DD-PBE0 predicts that N on O's site in amorphous InGaZnO4 of low density (5.24 g/cm³) (Fermi level at the conduction band minimum, against ½N2 and ½O2) (remark: a learned potential made the glass; not checked against measurements, and a related check on crystals missed) has a σ of the defect formation energy E^f over all sampled sites for q = +1 of 0.40 eV and a σ of the defect formation energy E^f over all sampled sites for q = -1 of 0.35 eV.